According to PET-OMAD-S (machine-learned potential), δ′-Ti2N in I41/amd (+1% biaxial strain in the (001) plane) has an E(ε) − E(0) of 3.012 meV atom⁻¹ and a mean in-plane stress σ∥ (positive = tensile) of 3.830 GPa. At the MACE-MPA-0 (machine-learned potential) level, ordered BeZnS₀.₅Te₁.₅ in Cm, no. 8 ((001) plane strained biaxially by +3%, remaining dimensions unchanged) shows an E(ε) − E(0) of 16.16 meV atom⁻¹ and a mean in-plane stress σ∥ (positive = tensile) of 3.429 GPa. According to rev-vdW-DF2, Ge₂BiSb₃Te₈ in Pm, no. 6 (-0.8% (001) biaxial strain) has an E(ε) − E(0) of 1.001 meV atom⁻¹ and a mean in-plane stress σ∥ (positive = tensile) of -0.576 GPa. At the PET-OMat-S (machine-learned potential) level, Ag3Cu3Sn2 in Pm (+2% biaxial strain in the (001) plane, other dimensions held) shows an E(ε) − E(0) of 7.706 meV atom⁻¹ and a mean in-plane stress σ∥ (positive = tensile) of 3.418 GPa. According to MEAM (force field), dhcp palladium (+2% (0001) biaxial strain) has an E(ε) − E(0) of 9.680 meV atom⁻¹ and a mean in-plane stress σ∥ (positive = tensile) of 4.919 GPa. According to GGA-PBEsol, niobium monophosphide in I4₁md, no. 109 (uniaxial strain ε = +3% along [001]) has an E(ε) − E(0) of 7.086 meV atom⁻¹ and a tension-positive uniaxial stress of 5.236 GPa. According to rigid-ion Morse (force field), zirconium orthogermanate in Cmmm, no. 65 (uniaxial strain ε = +2% along [100]) has an E(ε) − E(0) of 4.713 meV atom⁻¹ and a tension-positive uniaxial stress of 6.757 GPa. At the rigid-ion Morse (force field) level, m-zirconium(IV) oxide (+0.8% (010) biaxial strain) shows an E(ε) − E(0) of 0.950 meV atom⁻¹ and a mean in-plane stress σ∥ (positive = tensile) of 1.484 GPa. At the SevenNet-l3i5 (machine-learned potential) level, rock salt cadmium(II) telluride in Fm-3m, no. 225 (-0.5% (001) biaxial strain) shows an E(ε) − E(0) of 0.365 meV atom⁻¹ and a mean in-plane stress σ∥ (positive = tensile) of -0.409 GPa. According to PET-MAD-S 1.6 (machine-learned potential), Ti₃PbSr₂O₉ in P4/mmm, no. 123 (-0.5% (001) biaxial strain) has an E(ε) − E(0) of 0.680 meV atom⁻¹ and a mean in-plane stress σ∥ (positive = tensile) of -1.836 GPa. According to MACE-MPA-0 (machine-learned potential), HfTiN in Pmn21 (+3.6% uniaxial strain along [010]) has an E(ε) − E(0) of 12.13 meV atom⁻¹ and a tension-positive uniaxial stress of 8.014 GPa. According to PET-OMat-S (machine-learned potential), CaCrO4 in I41/amd (+0.75% biaxial strain in the (001) plane) has an E(ε) − E(0) of 0.575 meV atom⁻¹ and a mean in-plane stress σ∥ (positive = tensile) of 0.846 GPa. At the GGA-PBEsol level, CdAu₆Li in P4/mmm, no. 123 (sheared by +1.5% between the [110] and [001] axes) shows an E(ε) − E(0) of 0.331 meV atom⁻¹ and a σ_shear of 0.440 GPa. According to AM05, ordered ZnS₀.₇₅Se₀.₂₅ in P3m1, no. 156 ((0001) plane strained biaxially by +1.5%, remaining dimensions unchanged) has an E(ε) − E(0) of 4.846 meV atom⁻¹ and a mean in-plane stress σ∥ (positive = tensile) of 2.301 GPa. At the MACE-MPA-0 (machine-learned potential) level, TaMnB2 in Amm2 (+1.5% biaxial strain in the (010) plane) (remark: doubtful: it relaxed to a cell whose proportions differ from the given one's by over 8%) shows an E(ε) − E(0) of 5.991 meV atom⁻¹ and a mean in-plane stress σ∥ (positive = tensile) of 6.470 GPa. At the PET-MAD-S 1.6 (machine-learned potential) level, ScInN2 in R-3m (+1.5% uniaxial strain along [0001], other dimensions held) shows an E(ε) − E(0) of 3.069 meV atom⁻¹ and a tension-positive uniaxial stress of 5.481 GPa. At the SevenNet-0 (machine-learned potential) level, ordered W₀.₅Mo₀.₅N in P-3m1, no. 164 ((11-20) plane strained biaxially by +2%, remaining dimensions unchanged) shows an E(ε) − E(0) of 22.48 meV atom⁻¹ and a mean in-plane stress σ∥ (positive = tensile) of 16.76 GPa. According to PBE+D3(BJ), ordered InSe₀.₇₅S₀.₂₅ in P3m1, no. 156 (+1% (0001) biaxial strain) has an E(ε) − E(0) of 1.329 meV atom⁻¹ and a mean in-plane stress σ∥ (positive = tensile) of 0.741 GPa. According to DFT-LDA, SnSi₂ in I-4m2, no. 119 (+0.8% (110) biaxial strain) has an E(ε) − E(0) of 1.163 meV atom⁻¹ and a mean in-plane stress σ∥ (positive = tensile) of 0.977 GPa. According to GFN1-xTB (tight binding), SbB7N8 in Cm (-0.75% uniaxial strain along [010]) has an E(ε) − E(0) of 1.307 meV atom⁻¹ and a tension-positive uniaxial stress of -5.080 GPa. At the r²SCAN level, Cd₄BeSe₂Te₃ in Cm, no. 8 (+2% strain along [001], no Poisson relaxation) shows an E(ε) − E(0) of 1.989 meV atom⁻¹ and a tension-positive uniaxial stress of 1.250 GPa. According to SevenNet-l3i5+D3(BJ) (machine-learned potential), elemental selenium in P3₁21, no. 152 ((0001) plane strained biaxially by -2.4%, remaining dimensions unchanged) has an E(ε) − E(0) of 5.695 meV atom⁻¹ and a mean in-plane stress σ∥ (positive = tensile) of -1.630 GPa. According to SevenNet-l3i5 (machine-learned potential), bismuth nickel oxide in R3c, no. 161 (+1.5% (11-20) biaxial strain) has an E(ε) − E(0) of 2.792 meV atom⁻¹ and a mean in-plane stress σ∥ (positive = tensile) of 2.328 GPa. At the PET-MAD-S 1.6 (machine-learned potential) level, cubic spinel zinc indate (uniaxial strain ε = -1.2% along [001]) shows an E(ε) − E(0) of 0.749 meV atom⁻¹ and a tension-positive uniaxial stress of -1.519 GPa.